Simulation summary

When a vacuum-separated HfO2 (001) slab containing 6 cation planes and constructed from the antipolar orthorhombic structure (space group Pbca) (indexed on a 10.0 × 5.2 × 5.0 Å cell, bare, doped with 2 La for Hf and 1 O vacancy per 52 Å² cell, dopants in the outermost cation layer) is calculated with r²SCAN+rVV10 (remark: not checked against measurements; the k-mesh can miss a band edge), the IE (dopant-side face) is 4.68 eV, the ionisation potential of the surface furthest from the dopants is 7.08 eV, the electron affinity (EA) at the face closest to the dopants is 1.30 eV, the surface electron affinity on the side of the slab furthest from the dopant atoms is 3.70 eV and the calculated bandgap energy (counting any surface states) is 3.38 eV.
When a freestanding ZrO2 membrane with (110) faces and 2 cation layers, derived from the tetragonal P42/nmc polymorph (indexed on a 3.6 × 3.6 × 5.2 Å cell, in-plane lattice relaxed, with areas as cut, bare) is calculated with HSE06 on r²SCAN+rVV10 geometries (remark: not checked against measurements; the film left that phase as it relaxed, and what it became depends on the search; the k-mesh can miss a band edge), the ionisation energy (mean of both faces) is 9.36 eV, the average electron affinity (EA) of the top and bottom surfaces is 3.14 eV and the calculated bandgap energy (counting any surface states) is 6.22 eV.
When a polar o-phase (Pca21) Hf0.5Zr0.5O2 (011) film with 8 layers of metal ions and vacuum on both sides (polar axis c, Hf and Zr in alternate planes, bare) is calculated with r²SCAN+rVV10 (remark: not checked against measurements; it may have no barrier to the lower form; only metastable; the k-mesh can miss a band edge), the IP of the P+ surface is 4.67 eV, the VBM depth below the vacuum level of the negative polar face is 6.41 eV, the electron affinity of the positive polar surface is 1.79 eV, the EA of the negatively polarized surface is 3.53 eV and the calculated bandgap energy (counting any surface states) is 2.88 eV.
When a polar o-phase (Pca21) HfO2 (111) film with 6 layers of metal ions and vacuum on both sides (polar axis c, with 1 × (OH⁻ added on the positive face and H⁺ added on the negative face), doped with 2 Gd for Hf and 1 O vacancy per 45 Å² cell, dopants in the outermost cation layer at the polarization's negative face) is calculated with r²SCAN+rVV10 (remark: not checked against measurements; includes a lasting rearrangement of the host; sensitive to the arrangement of H; the k-mesh can miss a band edge; 4f levels left out), the IP of the P+ surface is 6.51 eV, the VBM depth below the vacuum level of the negative polar face is 4.96 eV, the electron affinity of the positive polar surface is 2.69 eV, the EA of the negatively polarized surface is 1.14 eV and the calculated bandgap energy (counting any surface states) is 3.82 eV.
We ran one-shot HSE06 on r²SCAN+rVV10 orbitals and geometries on a free-standing (100)-cut membrane of rutile-structured GeO2 (P42/mnm) comprising 6 cationic layers (2×2 cell, with 3 H2O taken up on each face per 51 Å² cell) (remark: not checked against measurements; sensitive to the arrangement of H; the k-mesh can miss a band edge) and found that its ionisation energy (mean of both faces) is 7.80 eV, its average electron affinity (EA) of the top and bottom surfaces is 3.74 eV and its calculated bandgap energy (counting any surface states) is 4.06 eV.
We ran one-shot HSE06 on r²SCAN+rVV10 orbitals and geometries on a freestanding ZrO2 membrane with (101) faces and 6 cation layers, derived from the tetragonal P42/nmc polymorph (indexed on a 3.6 × 3.6 × 5.2 Å cell, bare, doped with 2 In for Zr and 1 O vacancy per 45 Å² cell, dopants in the second cation layer) (remark: not checked against measurements; the k-mesh can miss a band edge) and found that its IE (dopant-side face) is 6.99 eV, its ionisation potential of the surface furthest from the dopants is 7.89 eV, its electron affinity (EA) at the face closest to the dopants is 1.93 eV, its surface electron affinity on the side of the slab furthest from the dopant atoms is 2.84 eV and its calculated bandgap energy (counting any surface states) is 5.05 eV.
We ran r²SCAN+rVV10 on a polar o-phase (Pca21) ZrO2 (111) film with 6 layers of metal ions and vacuum on both sides (polar axis c, with 1 × (OH⁻ added on the positive face and H⁺ added on the negative face), doped with 1 Si for Zr per 46 Å² cell, dopants in the outermost cation layer at the polarization's positive face) (remark: not checked against measurements; sensitive to the arrangement of H; the k-mesh can miss a band edge) and found that its IP of the P+ surface is 7.04 eV, its VBM depth below the vacuum level of the negative polar face is 6.31 eV, its electron affinity of the positive polar surface is 2.90 eV, its EA of the negatively polarized surface is 2.18 eV and its calculated bandgap energy (counting any surface states) is 4.14 eV.
When a vacuum-separated ZrO2 (001) slab containing 6 cation planes and constructed from the antipolar orthorhombic structure (space group Pbca) (indexed on a 10.1 × 5.3 × 5.1 Å cell, bare, doped with 1 Sr for Zr and 1 O vacancy per 53 Å² cell, dopants in the second cation layer) is calculated with r²SCAN+rVV10 (remark: not checked against measurements; includes a lasting rearrangement of the host; the k-mesh can miss a band edge), the IE (dopant-side face) is 8.31 eV, the ionisation potential of the surface furthest from the dopants is 6.36 eV, the electron affinity (EA) at the face closest to the dopants is 5.07 eV, the surface electron affinity on the side of the slab furthest from the dopant atoms is 3.12 eV and the calculated bandgap energy (counting any surface states) is 3.24 eV.
When a vacuum-separated HfO2 (010) slab containing 6 cation planes and constructed from the nonpolar orthorhombic structure (space group Pbcn) (indexed on a 4.9 × 5.7 × 5.2 Å cell, with 1 H2O taken up on each face per 25 Å² cell) is calculated with r²SCAN+rVV10 (remark: the same calculation in HSE06 missed its lab check; it may have no barrier to the lower form; sensitive to the arrangement of H; only metastable; the k-mesh can miss a band edge), the ionisation energy I from bulk Ev (mean of top and bottom faces) is 7.26 eV.
When a polar o-phase (Pca21) ZrO2 (100) film with 6 layers of metal ions and vacuum on both sides (polar axis c, 1×2 cell, bare, doped with 2 Nd for Zr and 1 O vacancy per 51 Å² cell, dopants in the second cation layer) is calculated with r²SCAN+rVV10 (remark: not checked against measurements; the k-mesh can miss a band edge; 4f levels left out), the IE (dopant-side face) is 6.91 eV, the ionisation potential of the surface furthest from the dopants is 7.58 eV, the electron affinity (EA) at the face closest to the dopants is 3.20 eV, the surface electron affinity on the side of the slab furthest from the dopant atoms is 3.87 eV and the calculated bandgap energy (counting any surface states) is 3.71 eV.
When a free-standing (110)-cut membrane of rutile-structured TiO2 (P42/mnm) comprising 6 cationic layers (2×1 cell, bare, doped with 1 La for Ti and 1 interstitial H per 38 Å² cell, dopants in the outermost cation layer) is calculated with one-shot HSE06 on r²SCAN+rVV10 orbitals and geometries (remark: not checked against measurements; the k-mesh can miss a band edge), the IE (dopant-side face) is 5.64 eV and the ionisation potential of the surface furthest from the dopants is 8.34 eV.
We ran one-shot HSE06 on r²SCAN+rVV10 orbitals and geometries on a free-standing wurtzite (P6_3mc) ZnO(0001) slab with 6 cation layers (2×2 cell, with 4 × (Cl⁻ added on the positive face and H⁺ added on the negative face) per 36 Å² cell) (remark: this method missed its lab check; some molecules are loosely bound and turn easily; sensitive to the arrangement of H; the k-mesh can miss a band edge) and found that its bulk-based ionization potential (IP) of the positive polar face is 8.41 eV and its bulk-referenced ionization potential of the negatively polarized surface is 5.27 eV.
When a free-standing (100) film of 6 cation layers cut from polar orthorhombic (Pca21) Hf0.5Zr0.5O2 (polar axis c, Hf and Zr in alternate planes, 1×2 cell, bare, doped with 1 Y for Hf and 1 interstitial H per 51 Å² cell, dopants in the second cation layer at the face with the lower vacuum level before doping) is calculated with r²SCAN+rVV10 (remark: not checked against measurements; includes a move of the H to the surface; the k-mesh can miss a band edge), the IE at the face with the higher vacuum level in the undoped film is 7.59 eV, the ionization energy of the face with the lower pre-doping vacuum level is 5.90 eV, the electron affinity at the face with the higher pre-doping vacuum level is 4.25 eV, the electron affinity at the face with the lower vacuum level before doping is 2.56 eV and the calculated bandgap energy (counting any surface states) is 3.34 eV.
We ran r²SCAN+rVV10 on a free-standing (101) film of 2 cation layers cut from rutile (P42/mnm) SnO2 (bare) (remark: not checked against measurements; the k-mesh can miss a band edge) and found that its ionisation energy (mean of both faces) is 7.62 eV, its average electron affinity (EA) of the top and bottom surfaces is 6.15 eV and its calculated bandgap energy (counting any surface states) is 1.46 eV.
We ran one-shot HSE06 on r²SCAN+rVV10 orbitals and geometries on a free-standing (111) film of 6 cation layers cut from polar orthorhombic (Pca21) ZrO2 (polar axis c, with 1 × (OH⁻ added on the positive face and H⁺ added on the negative face), doped with 2 Y for Zr and 1 O vacancy per 46 Å² cell, dopants in the middle layers) (remark: not checked against measurements; sensitive to the arrangement of H; the k-mesh can miss a band edge) and found that its IP of the P+ surface is 7.30 eV, its VBM depth below the vacuum level of the negative polar face is 6.26 eV, its electron affinity of the positive polar surface is 2.38 eV, its EA of the negatively polarized surface is 1.34 eV and its calculated bandgap energy (counting any surface states) is 4.92 eV.
When a free-standing (0001) film of 7 cation layers cut from wurtzite (P63mc) AlN (2×2 cell, with 3 × (OH⁻ added on the positive face and H⁺ added on the negative face), doped with 1 In for Al per 33 Å² cell, dopants in the outermost cation layer at the polarization's positive face) is calculated with r²SCAN+rVV10 (remark: not checked against measurements; sensitive to the arrangement of H; the k-mesh can miss a band edge), the IP of the P+ surface is 4.64 eV, the VBM depth below the vacuum level of the negative polar face is 2.70 eV, the electron affinity of the positive polar surface is 2.72 eV, the EA of the negatively polarized surface is 0.78 eV and the calculated bandgap energy (counting any surface states) is 1.92 eV.
When a free-standing (101) film of 6 cation layers cut from anatase (I41/amd) TiO2 (2×1 cell, bare, doped with 2 Nd for Ti and 1 O vacancy per 39 Å² cell, dopants in the outermost cation layer) is calculated with r²SCAN+rVV10 (remark: not checked against measurements; the k-mesh can miss a band edge; 4f levels left out), the IE (dopant-side face) is 5.93 eV, the ionisation potential of the surface furthest from the dopants is 7.69 eV, the electron affinity (EA) at the face closest to the dopants is 3.26 eV, the surface electron affinity on the side of the slab furthest from the dopant atoms is 5.02 eV and the calculated bandgap energy (counting any surface states) is 2.67 eV.
We ran one-shot HSE06 on r²SCAN+rVV10 orbitals and geometries on a freestanding (10-10)-oriented α-Ga2O3 (corundum structure, R-3c) film 9 cation layers thick (indexed on a 5.0 × 5.0 × 13.4 Å cell, bare) (remark: this method missed its lab check; the k-mesh can miss a band edge) and found that its ionisation energy I from bulk Ev (mean of top and bottom faces) is 8.59 eV.
When a substrate-free ultrathin film of anatase-type TiO2 (parent space group I41/amd, (101) orientation, 6 cation layers) (2×1 cell, bare, doped with 1 Al for Ti and 1 interstitial H per 39 Å² cell, dopants in the middle layers) is calculated with one-shot HSE06 on r²SCAN+rVV10 orbitals and geometries (remark: not checked against measurements; the k-mesh can miss a band edge), the ionisation energy (mean of both faces) is 8.39 eV.
When a free-standing (0001) film of 6 cation layers cut from wurtzite (P63mc) GaN (2×2 cell, with 3 × (OH⁻ added on the positive face and H⁺ added on the negative face) per 35 Å² cell) is calculated with one-shot HSE06 on r²SCAN+rVV10 orbitals and geometries (remark: not checked against measurements; sensitive to the arrangement of H; the k-mesh can miss a band edge), the IP of the P+ surface is 5.69 eV and the electron affinity of the positive polar surface is 2.59 eV.
We ran r²SCAN+rVV10 on a freestanding Hf0.5Zr0.5O2 membrane with (101) faces and 6 cation layers, derived from the tetragonal P42/nmc polymorph (indexed on a 3.6 × 3.6 × 5.2 Å cell, Hf and Zr in alternate planes, with 2 H2O taken up on each face, doped with 1 Si for Hf per 45 Å² cell, dopants in the second cation layer at the face with the higher vacuum level before doping) (remark: not checked against measurements; sensitive to the arrangement of H; the k-mesh can miss a band edge) and found that its IE at the face with the higher vacuum level in the undoped film is 7.11 eV, its ionization energy of the face with the lower pre-doping vacuum level is 6.82 eV, its electron affinity at the face with the higher pre-doping vacuum level is 2.48 eV, its electron affinity at the face with the lower vacuum level before doping is 2.19 eV and its calculated bandgap energy (counting any surface states) is 4.63 eV.
When a free-standing (111) film of 6 cation layers cut from monoclinic (P21/c) ZrO2 (bare, doped with 1 La for Zr and 1 interstitial H per 49 Å² cell, dopants in the outermost cation layer) is calculated with r²SCAN+rVV10 (remark: not checked against measurements; the k-mesh can miss a band edge), the IE (dopant-side face) is 6.14 eV, the ionisation potential of the surface furthest from the dopants is 7.11 eV, the electron affinity (EA) at the face closest to the dopants is 1.94 eV, the surface electron affinity on the side of the slab furthest from the dopant atoms is 2.91 eV and the calculated bandgap energy (counting any surface states) is 4.20 eV.
When a 6-cation-layer (0001) free-standing slab of La2O3 in the hexagonal P-3m1 phase (indexed on a 3.9 × 3.9 × 6.1 Å cell, 2×2 cell, bare) is calculated with one-shot HSE06 on r²SCAN+rVV10 orbitals and geometries (remark: not checked against measurements; the k-mesh can miss a band edge), the ionisation energy (mean of both faces) is 6.44 eV, the average electron affinity (EA) of the top and bottom surfaces is 0.96 eV and the calculated bandgap energy (counting any surface states) is 5.48 eV.
When a free-standing (110) film of 4 cation layers cut from α-PbO2-type (Pbcn) TiO2 (indexed on a 4.5 × 5.5 × 4.9 Å cell, with 2 H2O taken up on each face per 35 Å² cell) is calculated with one-shot HSE06 on r²SCAN+rVV10 orbitals and geometries (remark: this method missed its lab check; sensitive to the arrangement of H; the k-mesh can miss a band edge), the ionisation energy I from bulk Ev (mean of top and bottom faces) is 8.50 eV.
We ran one-shot HSE06 on r²SCAN+rVV10 orbitals and geometries on a polar o-phase (Pca21) Hf0.5Zr0.5O2 (001) film with 6 layers of metal ions and vacuum on both sides (polar axis c, Hf and Zr in alternate planes, 1×2 cell, with 2 × (OH⁻ added on the positive face and H⁺ added on the negative face), doped with 1 Mg for Hf and 1 O vacancy per 53 Å² cell, dopants in the middle layers) (remark: not checked against measurements; the doped film is only metastable; sensitive to the arrangement of H; the k-mesh can miss a band edge) and found that its IP of the P+ surface is 7.23 eV, its VBM depth below the vacuum level of the negative polar face is 6.64 eV, its electron affinity of the positive polar surface is 2.15 eV, its EA of the negatively polarized surface is 1.56 eV and its calculated bandgap energy (counting any surface states) is 5.09 eV.
When a freestanding (001)-oriented monoclinic HfO2 (P21/c) thin film with a thickness of 6 cation layers (2×1 cell, bare, doped with 2 Dy for Hf and 1 O vacancy per 53 Å² cell, dopants in the second cation layer) is calculated with one-shot HSE06 on r²SCAN+rVV10 orbitals and geometries (remark: not checked against measurements; includes a lasting rearrangement of the host; the k-mesh can miss a band edge; 4f levels left out), the IE (dopant-side face) is 8.80 eV, the ionisation potential of the surface furthest from the dopants is 8.19 eV, the electron affinity (EA) at the face closest to the dopants is 3.58 eV, the surface electron affinity on the side of the slab furthest from the dopant atoms is 2.96 eV and the calculated bandgap energy (counting any surface states) is 5.22 eV.
When a freestanding (001)-oriented monoclinic Hf0.5Zr0.5O2 (P21/c) thin film with a thickness of 6 cation layers (Hf and Zr in alternate planes, 2×1 cell, bare, doped with 2 In for Hf and 1 O vacancy per 53 Å² cell, dopants in the middle layers) is calculated with r²SCAN+rVV10 (remark: not checked against measurements; the k-mesh can miss a band edge), the IE at the face with the higher vacuum level in the undoped film is 7.50 eV, the ionization energy of the face with the lower pre-doping vacuum level is 7.34 eV, the electron affinity at the face with the higher pre-doping vacuum level is 4.16 eV, the electron affinity at the face with the lower vacuum level before doping is 3.99 eV and the calculated bandgap energy (counting any surface states) is 3.35 eV.